crystal  system  method  remark  stiffness tensor element c44 [GPa]  stiffness tensor element c55 [GPa]  stiffness tensor element c66 [GPa]
polar orthorhombic (Pca21) HfO2 with Lu on 6.25% of the cation sites and compensating vacancies on 1.56% of the O sites  (111) film at 0% biaxial strain, one quasi-random Hf30Lu2O63 cell, single domain, axis 1 the long one and 3 along the polarization as counted from fluorite  r2SCAN+rVV10  not checked against measurements  92  89  127